Simulation summary

At the r²SCAN+rVV10 level, Ba2MgHfSe5 (space group Cmc21) shows an enthalpy of formation of -1.9 eV per atom. At the DFT-r2SCAN level, Fe2Rh4InAl (space group P4/mmm) shows a Fe-3d N(E_F) per eV per Fe atom of 0.59, a Rh-4d N(E_F) per eV per Rh atom of 0.37, an In-5s N(E_F) per eV per In atom of 0.020, an In-5p N(E_F) per eV per In atom of 0.18 and an Al-3p N(E_F) per eV per Al atom of 0.19. At the r²SCAN+rVV10 level, La6FeBi2 (space group Fm-3m) shows an intraband plasma frequency of 2.88 eV, a root-mean-square Fermi velocity of 4.10 ×10⁵ m/s and a product of resistivity and mean free path of 25.7 ×10⁻¹⁶ Ω m². At the DFT-r2SCAN level, CrNi6Cu (space group P4/mmm) shows a volume magnetization μ_0M of 0.005 T and an electron spin polarisation at ε_F of -75 %. At the DFT-r2SCAN level, Rb4KMg3F12 (space group Im-3m) shows a Curie point of 34 K, a mean-field ordering temperature of 51 K, a Weiss constant θ of 50 K and a width of the magnon spectrum of 564 meV. According to DFT-r2SCAN, Zr2Fe3Ni4 (space group C2/m) has a shear elastic modulus of 60.0 GPa, a Young's modulus of 160 GPa, a Poisson's ratio of 0.34, a mass density of 8.12 g/cm^3, a B of 162 GPa and a universal anisotropy index A^U of 3.1. At the DFT-HSE06 level, NaCa3(CO3)4 (space group R32) shows a calculated E_g of 0.0 eV. At the r²SCAN+rVV10 level, Ba4SiTeI2 (space group P2/m) shows an interband part of Im ε(ω) at a photon energy of 0.5 eV of 3.1, an interband part of Im ε(ω) at a photon energy of 0.75 eV of 3.6, an interband part of Im ε(ω) at a photon energy of 1 eV of 3.8, an interband part of Im ε(ω) at a photon energy of 1.25 eV of 4.4, an interband part of Im ε(ω) at a photon energy of 1.5 eV of 3.4 and an interband part of Im ε(ω) at a photon energy of 2 eV of 3.3. According to r²SCAN+rVV10, Tl3BrF2 (space group P21/m) has an elastic modulus c11 of 28.8 GPa, an elastic modulus c12 of 14.9 GPa, an elastic modulus c13 of 12.5 GPa, an elastic modulus c22 of 33.1 GPa, an elastic modulus c23 of 13.7 GPa and an elastic modulus c33 of 27.6 GPa. At the DFT-r2SCAN level, Hf5Al3 (space group P63/mcm) shows a principal EFG component V_zz at the Al site of 1.76 ×10²¹ V/m², an electric field gradient asymmetry η at the aluminum nucleus of 0.07, an Al NQCC (absolute value) of 6.24 MHz and a highest zero-field quadrupole resonance frequency of the Al nuclei of 1.87 MHz. According to r²SCAN+rVV10, SrAuCrTe3 (space group P21/m) has a Sr-4d N(E_F) per eV per Sr atom of 0.019, an Au-5d N(E_F) per eV per Au atom of 0.014, a Cr-3d N(E_F) per eV per Cr atom of 0.10, a Te-5s N(E_F) per eV per Te atom of 0.004 and a Te-5p N(E_F) per eV per Te atom of 0.047. At the DFT-r2SCAN level, HfNiZnAl (space group F-43m) shows a volume per atom of 15 Å^3/atom. According to r²SCAN+U+rVV10, Na2V3Br8 (space group R-3m) has a shortest V–Br bond length of 2.65 Å and a shortest Na–Br bond length of 2.94 Å. According to DFT-r2SCAN, NbRh5Ge (space group P4/mmm) has a Nb-4d N(E_F) per eV per Nb atom of 0.28, a Rh-4d N(E_F) per eV per Rh atom of 0.64, a Ge-4s N(E_F) per eV per Ge atom of 0.033 and a Ge-4p N(E_F) per eV per Ge atom of 0.15. According to r²SCAN with spin–orbit coupling, C8H8AgF3N4O3S (space group P-1) has a r²SCAN energy gap with spin-orbit interaction of 2.49 eV. According to r²SCAN+rVV10, C15H10MnO7 (space group C2/c) has a valence-band hole effective mass at an angle of 5° to a of 14 m_e, a hole effective mass along [010] of 35 m_e and a valence-band hole effective mass at an angle of 5° to the reciprocal axis c* of 41 m_e.